Simulation summary

| Formula | Space group | Case | Functional | Remark | Result | experiment |
|---|---|---|---|---|---|---|
| TaNi6Al | P63/mmc, #194 | - | DFT (r2SCAN) | - | shortest Ni–Ni distance 2.43 Å; nearest-neighbour bond length d(Ni–Al) 2.52 Å; nearest-neighbour bond length d(Ta–Ni) 2.54 Å | - |
| LaRh2Al2 | I4/mmm, #139 | - | DFT (r2SCAN) | - | Bader volume averaged over La sites 21.2 Å^3; Bader volume averaged over Rh sites 28.7 Å^3; Bader volume averaged over Al sites 7.7 Å^3 | - |
| Y2RuSi2 | C2/m, #12 | - | DFT (r2SCAN) | - | B0 108 GPa | - |
| V8Cr2Co | C2/m, #12 | - | DFT (r2SCAN) | - | cell volume per atom 12 Å³/atom | - |
| hcp Gd | P63/mmc | - | DFT (r2SCAN) | - | total magnetic moment per atom 7.9 μ_B/atom | saturation moment per atom = 7.5 μB |
| MgNiIr | Imma, #74 | - | DFT (r2SCAN) | - | average QTAIM charge of Mg 1.64 e; average QTAIM charge of Ni -0.26 e; average QTAIM charge of Ir -1.38 e | - |
| La2Y3Co2 | C2/m, #12 | - | DFT (r2SCAN) | - | nearest-neighbour bond length d(La–Co) 2.29 Å; nearest-neighbour bond length d(Y–Co) 2.77 Å | - |
| La3PtAu3 | C2/m | - | DFT (r2SCAN) | - | maximum ρλ over the transport axes 29.9 ×10⁻¹⁶ Ω m² | - |
| NiPd(BO3)2 | R-3, #148 | - | r2SCAN+U | - | effective mass of electrons 7.00 m_0 | - |
| Na2Ti3O7 | P21/m | - | DFT (r2SCAN) | - | average QTAIM charge of Na 0.89 e; average QTAIM charge of Ti 2.30 e; average QTAIM charge of O -1.24 e | - |
| Rb2AgCrCl6 | P-3m1, #164 | - | hybrid DFT (HSE06) | - | maximum magnitude of the atomic-sphere moment μ(Cr) 2.79 μB | - |
| YNi2Al9 | I41/amd, #141 | - | DFT (r2SCAN) | metallic, and in good metals electrons carry most of the heat | B/G 2.62; longitudinal speed of sound 6.39 km/s; S-wave velocity VS 3.21 km/s; Debye-averaged speed of sound 3.60 km/s; characteristic Debye temperature Θ 429 K; lower limit of lattice thermal conductivity 1.1 W m⁻¹ K⁻¹ | - |
| BiS (bismuth monosulfide) | Pnma, #62 | - | r2SCAN+rVV10 | - | formation enthalpy -0.3 eV atom⁻¹ | - |
| NaNbOBr4 | C2, #5 | - | DFT (r2SCAN) | - | r2SCAN Eg w/o SOC 1.88 eV | - |
| La2YScP4 | P2/m, #10 | - | DFT (r2SCAN) | - | elastic stiffness constant C44 63.6 GPa; elastic stiffness constant C55 64.8 GPa; elastic stiffness constant C66 53.4 GPa; elastic stiffness constant C15 -15.0 GPa; elastic stiffness constant C25 15.6 GPa; elastic stiffness constant C35 0.9 GPa | - |
| MgAl4VO8 | R3m, #160 | - | r2SCAN+U | - | effective mass of electrons 0.41 m_0 | - |
| SrYZn2Ga2 | P-3m1, #164 | - | DFT (r2SCAN) | - | cell volume per atom 22 Å³/atom | - |
| Sc3Au4Ga4 | Immm, #71 | - | DFT (r2SCAN) | - | number of 3d electrons per scandium atom in filled states 1.8; scandium 3d band centre (filled states only, Fermi level at zero) -2.27 eV; number of 5d electrons per gold atom in filled states 9.6; gold 5d band centre (filled states only, Fermi level at zero) -5.30 eV; number of 4s electrons per gallium atom in filled states 1.2; gallium 4s band centre (filled states only, Fermi level at zero) -7.02 eV | - |
| SrMgNi2In4 | Amm2, #38 | - | DFT (r2SCAN) | - | bandwidth of hyperbolic dispersion 0.00 eV; mean imaginary dielectric constant ε₂ due to interband transitions at wavelengths of 800 to 2500 nm 37 | - |
| Mg4IrSn | P-1, #2 | - | DFT (r2SCAN) | metallic, and in good metals electrons carry most of the heat | B/G 2.74; longitudinal speed of sound 3.42 km/s; S-wave velocity VS 1.70 km/s; Debye-averaged speed of sound 1.90 km/s; characteristic Debye temperature Θ 202 K; lower limit of lattice thermal conductivity 0.48 W m⁻¹ K⁻¹ | - |
| Ba8RhAu2In | P2/m | - | DFT (r2SCAN) | - | Bader volume averaged over Ba sites 44.5 Å^3; Bader volume averaged over Rh sites 47.0 Å^3; Bader volume averaged over Au sites 55.8 Å^3; Bader volume averaged over In sites 79.0 Å^3 | - |
| SnSe5 | C2/m, #12 | - | r2SCAN+rVV10 | - | elastic stiffness constant C11 32.5 GPa; elastic stiffness constant C12 13.8 GPa; elastic stiffness constant C13 15.0 GPa; elastic stiffness constant C22 104 GPa; elastic stiffness constant C23 31.4 GPa; elastic stiffness constant C33 91.8 GPa | - |
| GdTiGe | I4/mmm, #139 | - | DFT (r2SCAN) | - | B0 88 GPa | - |
| VRuSi | Ima2, #46 | 99Ru Mössbauer parameters | DFT (r2SCAN) | - | ⟨δ⟩ relative to Ru metal -0.18 mm/s | - |